Formula	Symmetry	System	Method	Density of states N(E) averaged over approximately EF ± 0.2 eV [states/eV per atom]
Hf₂Rh₂GaAl	P6̄m2, no. 187	on the lattice of Ti2Rh2GaAl	optB88-vdW	0.480
Ca₂Pd₃As	R3̄m, no. 166	-	HSE06	0.374